diamond(100)-(2×1), with one H on each dimer atom, after adsorbing 2.0 O per nm², removal of one surface atom as CO(g), 1.01 nm² slab cell; HSE06//r²SCAN+rVV10 (remark: not checked against measurements; a rebuilt layer, which a real surface needn't reach; an upper bound); ΔE_rem (minimum over sites found, any ligands supplied by the surface) 3.73 eV
clean (111)-oriented copper surface, one impact of a neutral 25 eV Ne atom, incidence ⊥ surface, two top-layer Cu atoms 0.71 and 1.90 Å off the incident axis, slab T = 0 K, depth from the top host atom (+ below, − above); r²SCAN molecular dynamics (remark: the pseudopotentials make the closest collision's repulsion too low; one trajectory, not a mean); kinetic energy carried by the projectile 0.8 fs into the trajectory 25.01 eV; kinetic energy carried by the projectile 5 fs into the trajectory 24.94 eV; kinetic energy carried by the projectile 9.3 fs into the trajectory 24.52 eV; kinetic energy carried by the projectile 13.6 fs into the trajectory 21.76 eV; kinetic energy carried by the projectile 18.7 fs into the trajectory 7.93 eV; kinetic energy carried by the projectile 19.9 fs into the trajectory 6.50 eV
Si3N4(10-10) (β phase, NH2: 4.5 nm⁻², NH: 4.5 nm⁻²), surface N atom (bonded to 2 H and Si, and to Al of the adsorbate; donating 2 H bonds to N; 0.1 Å above the adsorbate-free surface's top heavy atom) beside intact adsorbed AlMe3, areal coverage of 0.76 per square nanometer; HSE06 ΔSCF on r²SCAN+rVV10 geometries (remark: its lab check passed, but had no case like this); N 1s BE (vs. E_vac of the adsorbate-free surface, one-point calibration to experiment) 402.83 eV; N 1s BE shift from the substrate signal 1.43 eV
dissociative electron attachment to gas-phase HfCl4(OH2) yielding HfCl3(OH2)⁻ + Cl; CCSD(T)//ωB97X-D3(BJ) (remark: not checked against measurements); reaction threshold energy from thermochemistry at 0 K 3.89 eV
ordered Hf0.5Zr0.5O2 in Pc, nearest-neighbor Ga_Hf–Si_Hf pair, polar orthorhombic phase, Hf and Zr in alternate (001) planes, charge 0, spin 1/2, about C1 symmetry, nucleus: O with 1 Si at 1.74 Å and 1 Zr at 2.39 Å, with the most spin; HSE06 (remark: a lower, rearranged state exists); smallest-magnitude principal value of the ¹⁷O hyperfine tensor 63.2 MHz; ¹⁷O HFC principal value A_ii (second largest in magnitude) 63.6 MHz; oxygen-17 hyperfine interaction tensor eigenvalue farthest from zero -274 MHz; core correction A_1c to the ¹⁷O Fermi-contact hyperfine coupling 96.2 MHz
bare, unpassivated (101) surface of the anatase polymorph of TiO2, N atom (in C2H6N; bonded to 2 C, and to Ti of the surface; one of 2 alike) of the adsorbed product of the step Hf(NMe2)3* → Hf(NMe2)2* + NMe2* (earlier: Hf(NMe2)4 dissociates at its bond to NMe2), areal coverage of 0.86 per square nanometer; HSE06 ΔSCF on r²SCAN+rVV10 geometries (remark: not checked against measurements; the product may have lower forms); N 1s BE shift from N attached to 2 C and one Hf in TDMAHf vapor 0.29 eV
amorphous 3:1:2 indium-gallium-zinc oxide, Ga atom (bonded to 4 O; 2.84 Å from the defect) at interstitial H (charge -1; as a hydroxyl; nearest metals Ga at 2.3 Å, Zn at 2.6 Å, In at 2.7 Å, Ga at 2.8 Å and In at 2.8 Å); HSE06 on r²SCAN geometries (remark: such values missed their lab check; a learned potential made the glass; it may ionize in a larger cell; metals trap two of the electrons, and in HSE06 such forms are almost never as stable as charge +1); ⁷¹Ga C_Q 18.4 MHz
α-As2Se3, Bi_Se, Wyckoff position 4e, coordinated by 2 As at 2.45 Å on average; DD-RSH-CAM (remark: a further charge may be stable; this method missed its lab check); lowest stable charge state -1 e
ZnF2(110) with an extra ZnF2 formula unit, reaction Zn(TMEDA)* + 2 F* → ZnF2(TMEDA)(g) (TMEDA = tetramethylethylenediamine) at the added Zn atom (originally bonded to 5 F), 1.65 nm² slab cell; HSE06-D3(BJ)//r²SCAN+rVV10 (remark: not checked against measurements); energy to desorb the etch product 2.94 eV
bilayer of BiTeBr (Br-Bi-Te from the bottom) on BiTeBr (Te-Bi-Br from the bottom) in AbC AcB stacking, stacking notation starts at the bottom, capitals mark anions; HSE06 on r²SCAN+rVV10 geometries (remark: not checked against measurements); computed electronic band gap 2.1 eV
hydroxylated α-Al2O3(0001) with a bridging OH density of 15.3 nm⁻², band of the Hf-O stretch of OH bonded to Hf (mixed with the symmetric Al-O stretch of OH bonded to two Al and Hf; one mode per cell) at the reacting site after the step O-HfCl3* + H2O → O-HfCl2(OH)* + HCl (earlier: HfCl4 binds at O-H and loses Cl as HCl), 1.4 nm² per periodic cell; r²SCAN+rVV10 (remark: the product may have lower forms; less sure, as it couples to atoms that were held); portion of the band attributable to the stated motion 43 %
α-cristobalite SiO2(101) with 4.9 single silanols per nm², band of the O-H stretch of OH bonded to Si (one mode per cell) at the reacting site after the step O-HfI3* + H → O-HfI2* + HI (earlier: HfI4 binds at O-H and loses I as HI), 1.6 nm² cell; r²SCAN+rVV10 (remark: such values missed their lab check in r2SCAN+rVV10; the product may have lower forms); harmonic frequency 3817 cm⁻¹; Morse-estimated fundamental ν_01 3631 cm⁻¹; harmonic frequency ω of the deuterated analog (D for H) 2779 cm⁻¹
perovskite BaTiO3:Sr,Hf (2 Sr_Ba + 2 Hf_Ti per 8 f.u.), one quasirandom arrangement, vanishing stress tensor, sp. gr. Cm; DD-PBE0 on r²SCAN+rVV10 geometries (remark: not checked against measurements); computed electronic band gap 4.1 eV
amorphous WO3, reaction W-O + HCl → W-Cl + H-O of one molecule with one W-O bond, mean over 3 typical bonds; PBE0-D3(BJ) on r²SCAN+rVV10 geometries (remark: the same calculation in r2SCAN+rVV10 missed its lab check on reaction energies; a learned potential made the glass; its cells are open ones, with large voids; the search is unsure in glasses with a metal; at some sites the attacked bond doesn't fully break); E(product) − E(empty glass) − E(free molecule) 0.03 eV
SnF4(001), reaction Sn(HCOO)3* + F* + HCOOH(g) → Sn(HCOO)4* + HF(g) at a top Sn atom (originally bonded to 6 F), 1.65 nm² slab cell; HSE06-D3(BJ)//r²SCAN+rVV10 (remark: not checked against measurements; a state may be metastable); reaction energy of ligand uptake -0.14 eV
Si3H8 on the Co/Si-terminated CoSi(100) surface at an initial Si adatom coverage of 13.7 nm⁻², slab cell with a surface area of 1.17 nm²; RPBE//rev-vdW-DF2 (remark: the same calculation in rev-vdW-DF2 missed its lab check on clean surfaces); ΔE_ads (negative for stable adsorption) 0.29 eV
non-crystalline In-Zn oxide of metal composition In:Zn = 1:2, O atom (neighbours Zn at 1.93 Å (which has 4 O), Zn at 1.98 Å (4 O), Zn at 2.05 Å (4 O), In at 2.23 Å (6 O)), defect-free quenched configuration #4, spectral broadening 1 eV, measured ZnO peak used as the energy calibration standard; r²SCAN with a full core hole (remark: not checked against measurements; a learned potential made the glass); O K-edge σ_abs at peak 1 of 2 1.07 Mb; O K-edge XANES peak height (absolute cross section, 2nd of 2 peaks) 0.50 Mb
amorphous 1:3:2 indium-gallium-zinc oxide, metal with a share of the trapped electrons at an O vacancy (charge 0); LAK ΔSCF on r²SCAN geometries (remark: not checked against measurements; a learned potential made the glass; some sites include a lasting rearrangement of the glass); In 3d XPS binding-energy shift from the element's average in the defect-free film (mean over 15 In-occupied sites) -0.34 eV; lowest In 3d binding energy shift among 15 In sites with respect to the In average in the defect-free film -0.69 eV; In 3d core-level binding energy shift relative to the In average in the defect-free film (maximum over 15 sites where the atom is In) 0.10 eV; 1σ spread of the In 3d core-level binding-energy shift over 15 sites where that atom is In 0.22 eV; mean In 3d core-level binding-energy shift over the 6 sites bonded to 3 O (relative to the In mean in the defect-free film) -0.34 eV; mean In 3d core-level binding-energy shift over the 7 sites bonded to 4 O (relative to the In mean in the defect-free film) -0.30 eV
Si DB (back bonds: 2 Si, 1 O) + Cl near the Al2O3/Si(001) interface, 0.6 Å deep in Si, interface 1, top Al2O3/Si(001) interface; HSE06 (remark: one site in one model; shallow levels aren't counted; a lower structure may be missing); thermodynamically stable charge state across the entire band gap of Si 0.00 e
diamond-cubic Ge in Fd-3m, nearest-neighbor C_Ge–N_Ge pair, ground-state configuration in each charge state; HSE06; minimum principal component of the elastic dipole tensor for q = 0 (positive = expansive) -25.2 eV; intermediate eigenvalue of the elastic dipole tensor in charge state 0 (positive for lattice expansion) -25.2 eV; largest principal value of the elastic dipole tensor in charge state 0 (positive for lattice expansion) 0.3 eV
gaseous MoC4F6O4 in the saturated vapor over solid Mo2(O2CCF3)4, molecular crystal, sp. gr. P-1, Z(primitive) = 1; rev-vdW-DF2 (remark: this method missed its lab check on differences between like compounds; melting and decomposition are ignored; this method overstates metal-organics' vapor pressures, on average over tenfold; a very soft mode may overstate the entropy and pressure; this functional's sublimation energies depend on the pseudopotentials); vapour-phase mole fraction at the temperature where the vapour pressure reaches 1 Torr 2.6e-41
bare Ru(10-10) following iodine adsorption, 2.2 × 10¹⁴ cm⁻² I added, removal of one surface atom as Ru(g), 0.92 nm² slab cell; r²SCAN+rVV10 (remark: not checked against measurements; an upper bound; its electronic state is in doubt; r2SCAN+rVV10's magnetism here may be an artefact); ΔE_rem (minimum over sites found, any ligands supplied by the surface) 7.83 eV
bilayer of BiTeI (Te-Bi-I from the bottom) midway between AbC AbC and AbC BcA stacking, stacking notation starts at the bottom, capitals mark anions; LDA (remark: not checked against measurements); ΔE relative to AbC AbC stacking 33.10 meV per unit cell; d_int (distance between the layers' facing atomic planes) 3.195 Å; electrostatic potential offset between vacuum plateaus (top minus bottom) -633.3 mV
diffusion of the pair of substitutional Zr and a vacancy on Al sites along the Σ5 (310)[001] symmetric tilt grain boundary in CsCl-type IrAl; PBEsol (remark: not checked against measurements); E_m along [001] 3.30 eV
HfO2 with an interfacial layer of SiO2 on Si0.75Ge0.25(001) strained to match silicon, Si dangling bond (backed by two Ge and one O) with added S (charge -1; 0.9 Å into the amorphous SiO2 from the Si0.75Ge0.25/SiO2 interface at the channel's lower face; nearest its centre are S at 1.0 Å, Si at 1.0 Å and O at 2.2 Å) in a stack; PBEsol on HSE06 geometries (remark: atoms' shifts narrowly missed their lab check; one small model of the interface; the alloy is an ordered stand-in); defect-induced initial-state ΔE_B(Si 2p) for one atom at a distance of 1.0 Å from the defect center -0.19 eV; defect-induced initial-state ΔE_B(O 1s) for one atom at a distance of 2.2 Å from the defect center -0.44 eV; mean initial-state Ge 2p core-electron binding energy shift (ΔCEBE) induced by the defect on 2 atoms lying 3.1 Å from its centre -0.28 eV; defect-induced initial-state ΔE_B(O 1s) for one atom at a distance of 3.4 Å from the defect center -0.17 eV; mean initial-state O 1s core-electron binding energy shift (ΔCEBE) induced by the defect on 2 atoms lying 3.8 Å from its centre -0.30 eV; defect-induced initial-state ΔE_B(Si 2p) for one atom at a distance of 3.8 Å from the defect center -0.27 eV
aqueous reaction [Ba(H2O)9]2+ + C2H4O7P24- ⇄ [Ba(C2H4O7P2)(H2O)4]2- + 5 H2O, ligand, in any protonation state: 1-hydroxyethane-1,1-diphosphonate; ωB97M-V/SMD//B3LYP-D4 with no outer waters (remark: this method missed its lab check; the method's mean absolute error on like measurements is 9.3 log units); log10 of the complex formation constant at 25 °C 17.7; standard reaction Gibbs energy at 25 °C -100.8 kJ mol⁻¹
reaction Mo(C6H6)2(gas) + 4 SiH2I2(gas) ⟶ MoSi2(solid) + 2 C6H6(gas) + 2 SiI4(gas) + 4 H2(gas); r²SCAN+rVV10//rev-vdW-DF2 (remark: this method missed its lab check, putting depositions too far uphill); reaction energy (electronic) -3.19 eV; reaction Gibbs energy at 200 °C with all gaseous species at partial pressures of 1 bar -4.62 eV; reaction Gibbs energy at 300 °C with all gaseous species at partial pressures of 1 bar -4.89 eV; reaction Gibbs energy at 400 °C with all gaseous species at partial pressures of 1 bar -5.18 eV
the reaction Ti(N(CH3)2)2Cl2* → Ti(CH3NCH2)(N(CH3)2)Cl2* + H* on Si-terminated C54-TiSi2(111) precovered with 7.3 CH3 per nm², 1.36 nm² cell; harmonic transition-state theory on RPBE//rev-vdW-DF2 (remark: the surface itself rearranges; the layer rearranges into a lower form than its reference; an adsorbed state may be short-lived; the layer has a lower arrangement that the search missed; counts from the reactant's rearranged layer; may include a further rebuilding of the surface; may be too fast, as any rise to the separated fragments isn't counted; the reactant is unbound in this method, so this means little); 200 °C forward rate constant, log10(k/s⁻¹) -9.2; 300 °C forward rate constant, log10(k/s⁻¹) -5.5; 400 °C forward rate constant, log10(k/s⁻¹) -2.8
single Zn atom adsorbed at a close-packed step of Ta(110); PBEsol (remark: the same calculation in r2SCAN+rVV10 missed its lab check on metal adatoms); adsorption energy of the adatom attached to the step from the lower terrace, free-atom reference (negative = bound) -2.258 eV
amorphous 1:1:2 indium-gallium-zinc oxide, Zn atom (bonded to 3 O; to 4 O without the defect; 2.51 Å from the defect) at an O vacancy holding one H (charge -1; as H on metal; the missing O was bonded to 1 In and 3 Zn; nearest metals Zn at 1.7 Å, In at 1.8 Å, Zn at 2.2 Å, Zn at 2.5 Å and Zn at 3.5 Å); r2SCAN (remark: such values missed their lab check; a learned potential made the glass; it may ionize in a larger cell; metals trap two of the electrons, and in HSE06 such forms are almost never as stable as charge +1); ⁶⁷Zn quadrupole coupling constant (C_Q) 47.6 MHz; EFG tensor asymmetry 0.38
clean h-La2O3(0001) surface, C atom (bonded to 3 F and C; one of 2 alike) of intact adsorbed hexafluoroacetylacetone (enol), areal coverage of 0.83 per square nanometer; r²SCAN ΔSCF on r²SCAN+rVV10 geometries (remark: its lab check passed, but had no case like this; a little less sure, as it converged slowly); C 1s BE (vs. E_vac of the adsorbate-free surface, one-point calibration to experiment) 296.73 eV
the first intermediate in the aqueous cleavage of the Si-N bond of Si(SiH3)2(NH2)-NHSiH3 (a cluster model of silicon-rich nitride) by HF, 3 further explicit waters, etchant at 1 mol/L, associative path; at this point: adduct; B3LYP-D4/C-PCM; internuclear distance of the scissile Si–N bond to the leaving group 1.758 Å; new Si–F bond length 1.766 Å; ∠(new ligand–central atom–leaving group) 90 °